Computed values

| crystal | space group | system | theory | remark | result |
|---|---|---|---|---|---|
| a parallel bilayer of WS2 in AbA BcB stacking | - | sites lettered from the bottom, anions in capitals, doped by two symmetric gates, carriers at 300 K, atoms held fixed | rev-vdW-DF2 | not checked against measurements | fraction of the added charge held by layer 1 from the bottom with the stack doped to 3×10¹³ holes per cm² 0.47; fraction of the added charge held by layer 2 from the bottom with the stack doped to 3×10¹³ holes per cm² 0.53; fraction of the added charge held by layer 1 from the bottom with the stack doped to 1×10¹³ holes per cm² 0.47; fraction of the added charge held by layer 2 from the bottom with the stack doped to 1×10¹³ holes per cm² 0.53; fraction of the added charge held by layer 1 from the bottom with the stack doped to 0.3×10¹³ holes per cm² 0.46; fraction of the added charge held by layer 2 from the bottom with the stack doped to 0.3×10¹³ holes per cm² 0.54 |
| a-InGaZnO$_4$ | - | O atom (bonded to 3 In; 3.11 Å from the defect) (the higher in coupling of 2 such) at an O vacancy holding one H (charge -1; as H on metal; the missing O was bonded to 1 In, 1 Ga and 1 Zn; nearest metals In at 1.5 Å, Ga at 1.6 Å, Ga at 2.6 Å, Ga at 3.5 Å and Ga at 3.6 Å) | r2SCAN | such values missed their lab check; a learned potential made the glass; the structure isn't a minimum in HSE06; metals trap two of the electrons, and in HSE06 such forms are almost never as stable as charge +1 | ¹⁷O QCC (C_Q) 5.12 MHz; asymmetry parameter of the nuclear quadrupole interaction 0.80 |
| amorphous In2O3 | - | In atom (bonded to 6 O; 2.62 Å from the defect) at interstitial H (charge +1; as a hydroxyl; nearest metals In at 2.6 Å, In at 2.6 Å, In at 2.8 Å, In at 2.8 Å and In at 3.5 Å) | HSE06 on r²SCAN geometries | such values missed their lab check, which had only other elements; a learned potential made the glass; the sign means little, as η is near 1 | ¹¹⁵In NMR quadrupolar coupling parameter C_Q 134 MHz |
| amorphous In-Ga-Zn oxide (In:Ga:Zn = 5:1:3) | - | In atom (bonded to 5 O at 2.10 to 2.15 Å), defect-free, quenched sample 1 | LAK on r²SCAN geometries | such values missed their lab check, which had only other elements; a learned potential made the glass | ¹¹⁵In NMR quadrupolar coupling parameter C_Q -148 MHz |
| conversion of one Ru(CO)$_5$(g) with 5 N$_2$O(g) to Ru(s), releasing 5 CO$_2$(g) and 5 N$_2$(g) | - | - | CCSD(T) with measured sublimation enthalpies | - | Δ$_r$H(298 K) -17.06 eV |
| dissociation of adsorbed SiH$_2$Cl into adsorbed SiH$_2$ and Cl on the Co/Si-terminated CoSi(100) surface | - | - | RPBE//rev-vdW-DF2 | - | energy barrier for the surface reaction from the adsorbed initial state 0.12 eV |
| gas-phase ion-pair formation e⁻ + StBu → tBu⁺ + S⁻ + e⁻ | - | parent molecule: tert-butanethiyl radical | CCSD(T)//ωB97X-D3(BJ) | not checked against measurements | reaction threshold energy from thermochemistry at 0 K 7.72 eV |
| gas-phase dissociative ionization e⁻ + IrCp(CO)(CNMe) → Ir(CO)(CNMe)⁺ + Cp + 2 e⁻ | - | CNMe: methyl isocyanide | ωB97M-V//ωB97X-D3(BJ) | not checked against measurements; a ground state's spin is unsure | reaction threshold energy from thermochemistry at 0 K 11.27 eV |
| an O vacancy near the interface of amorphous Al2O3 on amorphous InGaZn4O7 | - | 2.1 Å into the amorphous Al2O3 from interface 2, total charge +1, reaction: H in the O vacancy → the vacancy + H on a nearby anion | r²SCAN + harmonic transition-state theory | one path at one site in one model; only H's modes are counted; no tunnelling; not checked against measurements | k$_r$,H/k$_r$,D at 125 °C 4.9; k$_r$,H/k$_r$,D at 400 °C 2.7 |
| β-silicon nitride | - | B replacing Si next to C replacing N, charge -1, spin 1/2, on the N site with 3 Si at a mean 1.73 Å, about Cs symmetry, nucleus: C with 1 B at 1.64 Å and 2 Si at 1.82 Å, part of the defect and with the most spin | r²SCAN on HSE06 geometries | - | spin-up minus spin-down electron count in the atom's Voronoi cell 0.738 electrons |
| low-density non-crystalline SiO$_2$ | - | reaction Si-O + HF → Si-F + H-O of one molecule with one Si-O bond, one bond chosen as representative, 1.61 Å long, coordination 4 O at the attacked Si and 2 Si at the leaving O, angle at that O 146° | transition-state theory on r²SCAN+rVV10 | not checked against measurements; the glass is a bond-switching model; the attacked bond doesn't fully break; no tunnelling or back reaction | common logarithm of the preexponential factor A in s⁻¹ (T = 25 °C, zero-point contribution included) 12.8; log10 of the first-order rate constant in s⁻¹ at 400 °C for a molecule adjacent to the bond 2.7; log10 of the rate in s⁻¹, normalized per bond, at the equilibrium gas loading for 1 bar and 400 °C -1.3; common logarithm of the preexponential factor A in s⁻¹ (T = 400 °C, zero-point contribution included) 12.0; log10 of the first-order rate constant in s⁻¹ at 900 °C for a molecule adjacent to the bond 6.4; log10 of the rate in s⁻¹, normalized per bond, at the equilibrium gas loading for 1 bar and 900 °C 1.5 |
| IrAl | Pm-3m | free-standing 1.91 nm thick (110) film, 9 atomic layers, 300 K, current along [001] | PBEsol on rescaled r²SCAN geometries | not checked against measurements | ballistic electrical conductance per unit transverse length 12.0 G₀/nm; ballistic conductance normalised to cross-sectional area 0.489 ×10¹⁵ S/m²; ballistic G/A as a fraction of the bulk value 1.43; CRTA conductivity divided by the bulk value at identical τ 1.21 |
| the reaction Ir(CH2CHCH2)3(g) + 9 NH3(g) → Ir(s) + 9 HCN(g) + 33/2 H2(g) | - | - | ωB97M(2) with measured sublimation enthalpies | the same calculation in ωB97M-V missed its lab check | Δ$_r$H(298 K) 15.23 eV |
| amorphous In-Ga-Zn oxide (In:Ga:Zn = 1:3:6) | - | O atom (bonded to 1 Ga and 2 Zn; 2.67 Å from the defect) at interstitial H (charge -1; as H on metal; nearest metals Ga at 1.6 Å, Zn at 2.0 Å, Zn at 2.1 Å, Zn at 3.2 Å and Zn at 3.3 Å) | LAK on r²SCAN geometries | such values missed their lab check; a learned potential made the glass; usually not the lowest form at this charge; the sign means little, as η is near 1 | ¹⁷O QCC (C_Q) -4.43 MHz |
| reaction ScCp2Cl* → ScCp2* + Cl* on Al/Sc-terminated Al3Sc(111) | - | - | rev-vdW-DF2 | this method puts whole depositions too far uphill | reaction energy for separately adsorbed reactants and products -0.01 eV |
| clean silver (111) surface | - | ordered monolayer of the thiol C12H10S (R-SH → RS* + ½ H2, R = biphenyl-4-yl), coverage 3.47 molecules nm⁻², 1 per surface cell | r²SCAN+rVV10 on rev-vdW-DF2 geometries | not checked against measurements | WF of the uncoated surface 4.51 eV |